Calculated properties

Calculations on the gas-phase reaction Mn(CF3)(CO)5 → Mn(CO)5 + CF3 with ωB97M-V//PBE0-D3(BJ) yield a bond strength as the dissociation enthalpy at T = 298 K of 258.2 kJ/mol, a reaction Gibbs free energy at 298 K and 1 bar of 207 kJ/mol, a reaction Gibbs free energy at 500 K and 1 bar of 172 kJ/mol and a reaction Gibbs free energy at 700 K and 1 bar of 137 kJ/mol.

With ωB97M-V//PBE0-D3(BJ), we obtain for the gas-phase reaction WF6(CO) → WF6 + CO (remark: this method missed its lab check; a ligand is only loosely held) a bond strength as the dissociation enthalpy at T = 298 K of 0.9 kJ/mol, a reaction Gibbs free energy at 298 K and 1 bar of -24 kJ/mol, a reaction Gibbs free energy at 500 K and 1 bar of -45 kJ/mol and a reaction Gibbs free energy at 700 K and 1 bar of -66 kJ/mol.

With PBE0-D3(BJ), we obtain for the gas-phase reaction MoCl4(thf)2 → MoCl3(thf)2 + Cl (thf: tetrahydrofuran) a bond strength as the dissociation enthalpy at T = 298 K of 290.7 kJ/mol and an entropy of reaction, ΔS_rxn (T = 298 K, P = 1 bar) of 158 J/(mol K).

With r2SCAN-D4//PBE0-D3(BJ), we obtain for the gas-phase reaction Sn(nPr)Cl3 → SnCl3 + nPr a bond strength as the dissociation enthalpy at T = 298 K of 246.2 kJ/mol.

With CCSD(T)//PBE0-D3(BJ), we obtain for the gas-phase reaction AlCl3 → AlCl2 + Cl (remark: not checked against measurements) a bond strength as the dissociation enthalpy at T = 298 K of 479.2 kJ/mol.

With ωB97M-V//PBE0-D3(BJ), we obtain for the gas-phase reaction NiMe2(cod) → NiMe(cod) + Me (cod: 1,5-cyclooctadiene) (remark: unsure, as CCSD(T) disagrees) a bond strength as the dissociation enthalpy at T = 298 K of 174.2 kJ/mol, a reaction Gibbs free energy at 298 K and 1 bar of 118 kJ/mol, a reaction Gibbs free energy at 500 K and 1 bar of 81 kJ/mol and a reaction Gibbs free energy at 700 K and 1 bar of 45 kJ/mol.

With CCSD(T)//PBE0-D3(BJ), we obtain for the gas-phase reaction SnCl3(NHtBu) → SnCl3 + NHtBu (remark: not checked against measurements) a bond strength as the dissociation enthalpy at T = 298 K of 290.4 kJ/mol.

Calculations on the gas-phase reaction SeH(NEtMe) → SeH + NEtMe with ωB97M(2)//PBE0-D3(BJ) (remark: not checked against measurements) yield a bond strength as the dissociation enthalpy at T = 298 K of 209.5 kJ/mol.

With ωB97M-V//PBE0-D3(BJ), we obtain for the gas-phase reaction PCl2(NEt2) → PCl2 + NEt2 (remark: not checked against measurements) a bond strength as the dissociation enthalpy at T = 298 K of 303.8 kJ/mol, a reaction Gibbs free energy at 298 K and 1 bar of 248 kJ/mol, a reaction Gibbs free energy at 500 K and 1 bar of 209 kJ/mol and a reaction Gibbs free energy at 700 K and 1 bar of 170 kJ/mol.

With ωB97M(2)//PBE0-D3(BJ), we obtain for the gas-phase reaction Zr(MeCp)H3 → Zr(MeCp)H2 + H (remark: not checked against measurements) a bond strength as the dissociation enthalpy at T = 298 K of 308.0 kJ/mol.

With PBE0-D3(BJ), we obtain for the gas-phase reaction NiCl2 → NiCl + Cl a bond strength as the dissociation enthalpy at T = 298 K of 375.1 kJ/mol and an entropy of reaction, ΔS_rxn (T = 298 K, P = 1 bar) of 123 J/(mol K).

With CCSD(T)//PBE0-D3(BJ), we obtain for the gas-phase reaction ZnMe(OPh) → ZnMe + OPh (remark: not checked against measurements) a bond strength as the dissociation enthalpy at T = 298 K of 327.2 kJ/mol.

Calculations on the gas-phase reaction SiCpF3 → SiCpF2 + F with ωB97M(2)//PBE0-D3(BJ) yield a bond strength as the dissociation enthalpy at T = 298 K of 672.7 kJ/mol.

Calculations on the gas-phase reaction CoCp(CO)(N2) → CoCp(CO) + N2 with ωB97M-V//PBE0-D3(BJ) (remark: this method missed its lab check; unsure, as CCSD(T) disagrees; a ground state's spin is unsure) yield a bond strength as the dissociation enthalpy at T = 298 K of 8.8 kJ/mol, a reaction Gibbs free energy at 298 K and 1 bar of -39 kJ/mol, a reaction Gibbs free energy at 500 K and 1 bar of -72 kJ/mol and a reaction Gibbs free energy at 700 K and 1 bar of -104 kJ/mol.

With r2SCAN-D4//PBE0-D3(BJ), we obtain for the gas-phase reaction HfH → Hf + H (remark: not checked against measurements; spin-orbit coupling is treated only roughly) a bond strength as the dissociation enthalpy at T = 298 K of 250.5 kJ/mol.

With ωB97M(2)//PBE0-D3(BJ), we obtain for the gas-phase reaction MgClI → MgCl + I (remark: not checked against measurements) a bond strength as the dissociation enthalpy at T = 298 K of 318.4 kJ/mol.

With ωB97M(2)//PBE0-D3(BJ), we obtain for the gas-phase reaction Cr(CO)5 → Cr(CO)4 + CO (remark: this method missed its lab check) a bond strength as the dissociation enthalpy at T = 298 K of 170.2 kJ/mol.

Calculations on the gas-phase reaction Si(OMe)3(StBu) → Si(OMe)3 + StBu with ωB97M(2)//PBE0-D3(BJ) (remark: not checked against measurements) yield a bond strength as the dissociation enthalpy at T = 298 K of 398.8 kJ/mol.

Calculations on the gas-phase reaction BiCl2(OEt) → BiCl2 + OEt with ωB97M(2)//PBE0-D3(BJ) (remark: not checked against measurements) yield a bond strength as the dissociation enthalpy at T = 298 K of 263.1 kJ/mol.

With PBE0-D3(BJ), we obtain for the gas-phase reaction Mg(OtBu)2 → Mg(OtBu) + OtBu (remark: not checked against measurements) a bond strength as the dissociation enthalpy at T = 298 K of 370.9 kJ/mol and an entropy of reaction, ΔS_rxn (T = 298 K, P = 1 bar) of 165 J/(mol K).

With ωB97M(2)//PBE0-D3(BJ), we obtain for the gas-phase reaction Zn(GeH3)Cl → ZnCl + GeH3 a bond strength as the dissociation enthalpy at T = 298 K of 294.5 kJ/mol.

Calculations on the gas-phase reaction SiH2(NHMe2) → SiH2 + HNMe2 with CCSD(T)//PBE0-D3(BJ) (remark: not checked against measurements) yield a bond strength as the dissociation enthalpy at T = 298 K of 139.8 kJ/mol.

Calculations on the gas-phase reaction Hf(CH2Ph)(NMe2)3 → Hf(NMe2)3 + CH2Ph with r2SCAN-D4//PBE0-D3(BJ) (remark: not checked against measurements) yield a bond strength as the dissociation enthalpy at T = 298 K of 274.1 kJ/mol.

With PBE0-D3(BJ), we obtain for the gas-phase reaction AlH2(NEtMe) → AlH(NEtMe) + H (remark: not checked against measurements) a bond strength as the dissociation enthalpy at T = 298 K of 336.4 kJ/mol and an entropy of reaction, ΔS_rxn (T = 298 K, P = 1 bar) of 108 J/(mol K).